With harmonic transition-state theory on r2SCAN+rVV10//rev-vdW-DF2, we obtain for *PF2 → *PF + *F over Ru(0001) (remark: the same calculation in rev-vdW-DF2 missed its lab check on barriers) a log10 of the forward rate constant in s⁻¹ (200 °C) of 5.6, a log10 of the forward rate constant in s⁻¹ (300 °C) of 6.9, a log10 of the forward rate constant in s⁻¹ (400 °C) of 7.8 and a log10 of the backward rate constant in s⁻¹ (300 °C, per site at unit coverages) of 4.1. Calculations on *HCOO → *HCO + *O over Cu(111) with harmonic transition-state theory on RPBE//rev-vdW-DF2 yield a log10 of the forward rate constant in s⁻¹ (200 °C) of -10.8, a log10 of the forward rate constant in s⁻¹ (300 °C) of -6.7, a log10 of the forward rate constant in s⁻¹ (400 °C) of -3.9 and a log10 of the backward rate constant in s⁻¹ (300 °C, per site at unit coverages) of 10.2. With harmonic transition-state theory on optB88-vdW//rev-vdW-DF2, we obtain for *SiCl2 → *SiCl + *Cl over Mo(111) (remark: the same calculation in rev-vdW-DF2 missed its lab check on barriers; further bonds break past the saddle) a log10 of the forward rate constant in s⁻¹ (200 °C) of 12.2, a log10 of the forward rate constant in s⁻¹ (300 °C) of 12.3, a log10 of the forward rate constant in s⁻¹ (400 °C) of 12.4, a log10 of the backward rate constant in s⁻¹ (300 °C, per site at unit coverages) of 1.6 and a log10 of the reaction probability per collision from the gas (300 °C) of 0.0. With harmonic transition-state theory on RPBE//rev-vdW-DF2, we obtain for the reaction NH3* + O* → NH2* + OH* on Si-terminated NbSi2(10-12) (remark: the surface itself rearranges; the barrier may be too low, as DFT didn't follow the whole path) a log10 of the forward rate constant in s⁻¹ (200 °C, per site at unit coverages) of 6.1, a log10 of the forward rate constant in s⁻¹ (300 °C, per site at unit coverages) of 7.1 and a log10 of the forward rate constant in s⁻¹ (400 °C, per site at unit coverages) of 7.9. Calculations on the N(CH3)2 detachment step on Al–Co-terminated CoAl(110) (Al(N(CH3)2)2(acac)* → Al(N(CH3)2)(acac)* + N(CH3)2*) (acac: acetylacetonate) with harmonic transition-state theory on rev-vdW-DF2 (remark: this method missed its lab check on barriers; the program warned about an electronic state) yield a log10 of the forward rate constant in s⁻¹ (200 °C) of 4.3, a log10 of the forward rate constant in s⁻¹ (300 °C) of 6.0, a log10 of the forward rate constant in s⁻¹ (400 °C) of 7.2, a log10 of the backward rate constant in s⁻¹ (300 °C, per site at unit coverages) of 2.5 and a log10 of the reaction probability per collision from the gas (300 °C) of 0.0. Calculations on the reaction Ti(CH3)Cl3* → Ti(CH3)Cl2* + Cl* on Si-terminated C49-TiSi2(021) (axes a < c < b) with harmonic transition-state theory on rev-vdW-DF2 (remark: this method missed its lab check on barriers; DFT didn't follow the whole path) yield a log10 of the forward rate constant in s⁻¹ (200 °C) of 10.9, a log10 of the forward rate constant in s⁻¹ (300 °C) of 11.1, a log10 of the forward rate constant in s⁻¹ (400 °C) of 11.3 and a log10 of the reaction probability per collision from the gas (300 °C) of -1.6. Calculations on C2H2_ad → 2 CH_ad on Ni/Si-terminated NiSi(111) with harmonic transition-state theory on r2SCAN+rVV10//rev-vdW-DF2 (remark: the same calculation in rev-vdW-DF2 missed its lab check on barriers) yield a log10 of the forward rate constant in s⁻¹ (200 °C) of -4.9, a log10 of the forward rate constant in s⁻¹ (300 °C) of -1.7, a log10 of the forward rate constant in s⁻¹ (400 °C) of 0.5, a log10 of the backward rate constant in s⁻¹ (300 °C, per site at unit coverages) of -1.2 and a log10 of the reaction probability per collision from the gas (300 °C) of 0.0. With harmonic transition-state theory on rev-vdW-DF2, we obtain for the reaction Al(CH3)* → Al* + CH3* on Al-terminated γ-TiAl(110) (remark: this method missed its lab check on barriers) a log10 of the forward rate constant in s⁻¹ (200 °C) of -0.7, a log10 of the forward rate constant in s⁻¹ (300 °C) of 1.6, a log10 of the forward rate constant in s⁻¹ (400 °C) of 3.1 and a log10 of the backward rate constant in s⁻¹ (300 °C, per site at unit coverages) of 10.9. With harmonic transition-state theory on optB88-vdW//rev-vdW-DF2, we obtain for *CH3NCH2 → *CH2NCH2 + *H over Ir(111) (remark: the same calculation in rev-vdW-DF2 missed its lab check on barriers) a log10 of the forward rate constant in s⁻¹ (200 °C) of 5.2, a log10 of the forward rate constant in s⁻¹ (300 °C) of 6.6, a log10 of the forward rate constant in s⁻¹ (400 °C) of 7.6, a log10 of the backward rate constant in s⁻¹ (300 °C, per site at unit coverages) of 7.0 and a log10 of the reaction probability per collision from the gas (300 °C) of 0.0. With harmonic transition-state theory on optB88-vdW//rev-vdW-DF2, we obtain for the reaction Ru(Me-amd)2* + H* → Ru(Me-amd)* + HMe-amd* on Ru/Si-terminated CsCl-type RuSi(110) (HMe-amd: N,N'-dimethylacetamidine, Me-amd: N,N'-dimethylacetamidinate) (remark: the same calculation in rev-vdW-DF2 missed its lab check on barriers; the barrier may be far too high, as the path may not begin at the reactant's lowest pose; DFT didn't follow the whole path) a log10 of the forward rate constant in s⁻¹ (200 °C, per site at unit coverages) of -10.0, a log10 of the forward rate constant in s⁻¹ (300 °C, per site at unit coverages) of -6.1, a log10 of the forward rate constant in s⁻¹ (400 °C, per site at unit coverages) of -3.4 and a log10 of the backward rate constant in s⁻¹ (300 °C, per site at unit coverages) of 0.8. With harmonic transition-state theory on rev-vdW-DF2, we obtain for the reaction Ni(tmeda)* → Ni(CH3N(CH2)CH2CH2N(CH3)CH3)* + H* on Al/Ni-terminated NiAl(110) (tmeda: tetramethylethylenediamine) (remark: this method missed its lab check on barriers; the barrier may be too low, as DFT didn't follow the whole path) a log10 of the forward rate constant in s⁻¹ (200 °C) of 4.7, a log10 of the forward rate constant in s⁻¹ (300 °C) of 6.2, a log10 of the forward rate constant in s⁻¹ (400 °C) of 7.2 and a log10 of the backward rate constant in s⁻¹ (300 °C, per site at unit coverages) of 9.4. With harmonic transition-state theory on rev-vdW-DF2, we obtain for the reaction WOF4* + Al* → WOF3* + AlF* on W(110) (remark: this method missed its lab check on barriers; the path may rise further; only an estimate, as no saddle converged) a log10 of the forward rate constant in s⁻¹ (200 °C, per site at unit coverages) of 12.8, a log10 of the forward rate constant in s⁻¹ (300 °C, per site at unit coverages) of 12.8, a log10 of the forward rate constant in s⁻¹ (400 °C, per site at unit coverages) of 12.9 and a log10 of the backward rate constant in s⁻¹ (300 °C, per site at unit coverages) of -1.5.